{"formula": "wurtzite AlN", "sg": "P63mc", "case": "interstitial Na, charge +1, no free-carrier scattering, 1e20 defects/cm³", "xc": "r2SCAN + T-matrix and Boltzmann transport", "remark": "this method missed its lab check on dopants that give free carriers; the defect's scattering is probably a little low", "mean phonon-defect scattering rate (2 THz) [ns⁻¹]": 0.23, "mean phonon-defect scattering rate (3 THz) [ns⁻¹]": 1.2, "mean phonon-defect scattering rate (4 THz) [ns⁻¹]": 4.0, "mean phonon-defect scattering rate (6 THz) [ns⁻¹]": 28, "mean phonon-defect scattering rate (8 THz) [ns⁻¹]": 100, "mean phonon-defect scattering rate (12 THz) [ns⁻¹]": 160}
{"formula": "4H-SiC", "case": "Mn replacing Si, 4H polytype, quasi-cubic (k) Si site, charge -2, 5 unpaired electrons, no free-carrier scattering, 1e20 defects/cm³", "xc": "r2SCAN + T-matrix and Boltzmann transport", "remark": "this method missed its lab check on dopants that give free carriers; the defect's scattering is probably a little low; leaves out scattering by the defect's spin or reorientation", "mean phonon-defect scattering rate (2 THz) [ns⁻¹]": 0.21, "mean phonon-defect scattering rate (3 THz) [ns⁻¹]": 1.5, "mean phonon-defect scattering rate (4 THz) [ns⁻¹]": 9.6, "mean phonon-defect scattering rate (6 THz) [ns⁻¹]": 310, "mean phonon-defect scattering rate (8 THz) [ns⁻¹]": 88, "mean phonon-defect scattering rate (12 THz) [ns⁻¹]": 99}
{"formula": "cubic magnesium oxide MgO", "sg": "Fm3̄m", "case": "As replacing O, neutral, 1 unpaired electron, 1e20 defects/cm³", "xc": "PBEsol (partly with r2SCAN force constants) + T-matrix and Boltzmann transport", "remark": "the same calculation in r2SCAN missed its lab check; leaves out scattering by the defect's spin or reorientation; sensitive to a small gap between the defect's levels", "mean phonon-defect scattering rate (2 THz) [ns⁻¹]": 3.3, "mean phonon-defect scattering rate (3 THz) [ns⁻¹]": 24, "mean phonon-defect scattering rate (4 THz) [ns⁻¹]": 190, "mean phonon-defect scattering rate (6 THz) [ns⁻¹]": 320, "mean phonon-defect scattering rate (8 THz) [ns⁻¹]": 190, "mean phonon-defect scattering rate (12 THz) [ns⁻¹]": 280}
{"formula": "corundum-type Ga₂O₃", "case": "Hf replacing Ga, charge +1, no free-carrier scattering, 1e20 defects/cm³", "xc": "r2SCAN + T-matrix and Boltzmann transport", "remark": "this method missed its lab check on dopants that give free carriers; the defect's scattering is probably a little low", "mean phonon-defect scattering rate (1.5 THz) [ns⁻¹]": 1.2, "mean phonon-defect scattering rate (2 THz) [ns⁻¹]": 5.8, "mean phonon-defect scattering rate (3 THz) [ns⁻¹]": 150, "mean phonon-defect scattering rate (4 THz) [ns⁻¹]": 82, "mean phonon-defect scattering rate (6 THz) [ns⁻¹]": 57, "mean phonon-defect scattering rate (8 THz) [ns⁻¹]": 99}
{"formula": "β-Si3N4", "sg": "P63/m", "case": "C on N's site, 2c (on the threefold axis) N site, neutral, 1 unpaired electron, 1e20 defects/cm³", "xc": "PBEsol (partly with r2SCAN force constants) + T-matrix and Boltzmann transport", "remark": "the same calculation in r2SCAN missed its lab check; leaves out scattering by the defect's spin or reorientation; this method makes the pure crystal's conductivity far too high", "mean phonon-defect scattering rate (2 THz) [ns⁻¹]": 0.12, "mean phonon-defect scattering rate (3 THz) [ns⁻¹]": 0.97, "mean phonon-defect scattering rate (4 THz) [ns⁻¹]": 1.6, "mean phonon-defect scattering rate (6 THz) [ns⁻¹]": 19, "mean phonon-defect scattering rate (8 THz) [ns⁻¹]": 33, "mean phonon-defect scattering rate (12 THz) [ns⁻¹]": 23}
{"formula": "zincblende BAs", "case": "Ni replacing B, charge -1, 2 unpaired electrons, no free-carrier scattering, 1e20 defects/cm³", "xc": "PBEsol (partly with r2SCAN force constants) + T-matrix and Boltzmann transport", "remark": "the same calculation in r2SCAN missed its lab check on dopants that give free carriers; leaves out scattering by the defect's spin or reorientation; from a small supercell, whose images affect the defect strongly; sensitive to a small gap between the defect's levels", "mean phonon-defect scattering rate (1.5 THz) [ns⁻¹]": 56, "mean phonon-defect scattering rate (2 THz) [ns⁻¹]": 530, "mean phonon-defect scattering rate (3 THz) [ns⁻¹]": 63, "mean phonon-defect scattering rate (4 THz) [ns⁻¹]": 120, "mean phonon-defect scattering rate (6 THz) [ns⁻¹]": 66, "mean phonon-defect scattering rate (8 THz) [ns⁻¹]": 54}
{"formula": "zincblende Ge₀.₅Si₀.₅", "case": "O interstitial, ordered model, neutral, 1e20 defects/cm³", "xc": "PBEsol (partly with r2SCAN force constants) + T-matrix and Boltzmann transport", "remark": "the same calculation in r2SCAN missed its lab check; from a small supercell, whose images affect the defect strongly; the real, disordered material conducts heat much less well; rough, as an atom is too loosely held to be harmonic", "mean phonon-defect scattering rate (0.5 THz) [ns⁻¹]": 0.0052, "mean phonon-defect scattering rate (1 THz) [ns⁻¹]": 0.63, "mean phonon-defect scattering rate (1.5 THz) [ns⁻¹]": 1.0, "mean phonon-defect scattering rate (2 THz) [ns⁻¹]": 19, "mean phonon-defect scattering rate (3 THz) [ns⁻¹]": 42, "mean phonon-defect scattering rate (4 THz) [ns⁻¹]": 44}
{"formula": "wurtzite GaN", "sg": "P63mc", "case": "K on Ga's site, charge -2, no free-carrier scattering, 1e20 defects/cm³", "xc": "PBEsol (partly with r2SCAN force constants) + T-matrix and Boltzmann transport", "remark": "the same calculation in r2SCAN missed its lab check on dopants that give free carriers; the defect's scattering is probably a little low", "mean phonon-defect scattering rate (1 THz) [ns⁻¹]": 0.36, "mean phonon-defect scattering rate (1.5 THz) [ns⁻¹]": 2.0, "mean phonon-defect scattering rate (2 THz) [ns⁻¹]": 8.8, "mean phonon-defect scattering rate (3 THz) [ns⁻¹]": 160, "mean phonon-defect scattering rate (4 THz) [ns⁻¹]": 86, "mean phonon-defect scattering rate (6 THz) [ns⁻¹]": 56}